Neutral gallium on the titanium site (site 1 of 2) in titanium gallium silicide Ti₆GaSi in #187 (calculated in a cell of 24 atoms) was studied in r²SCAN-L, where its electronic DOS in a window of about ±0.4 eV centered on the Fermi energy equals 0.964 states/eV per atom. Within PBEsol, a film with its surfaces parallel to the (100) planes of ScPd₅Ag₂ intermetallic (thickness ≈ 8 Å, indexed as {110} in the underlying tetragonal cell) is found to have an a of 3.980 Å, a unit-cell edge length b of 15.61 Å, a mean nearest-neighbour (NN) spacing of 2.719 Å and a vertical distance between the top and bottom atoms of 6.067 Å. Mo substituting for Cu in LaCuO3 in R-3c (1 in 8) was studied in HSE06 (remark: doubtful: the cells may differ in a second way, such as a distortion that only some of them made, so their differences needn't come from the stated change), where its substitution energy E_sub equals -9.40 eV. Within PET-OMAD-S (machine-learned potential), Ta₃Cu₂Al₃ intermetallic in #156 is found to have a ΔH_f of 0.00 eV per atom. the hafnium vanadium carbide Hf₃VC₄ in #221 was studied in r²SCAN+SOC, where its electronic DOS in a window of about ±0.4 eV centered on the Fermi energy equals 0.335 states/eV per atom. Mo substituting for Ta in Ba2TiTaO6 in Fm-3m (1 in 4) was studied in WC (remark: doubtful), where its spin polarization around the Fermi energy equals -0.41 % and its net spin magnetic moment per cell equals 2.766 μB. Ti₄NO in #109 was studied in PBEsol (remark: without LO-TO splitting), where its highest optical phonon frequency at Γ equals 625 cm-1. Bi substituting for Si in Li2CdSiO4 in Pmn21 (1 in 4) was studied in r²SCANh, where its calculated maximum gap around the Fermi energy equals 1.318 eV, its calculated occupied-unoccupied gap equals 1.167 eV, its net spin magnetic moment per cell equals 1 μB and its largest single-site spin moment (m_max) equals 0.239 μB.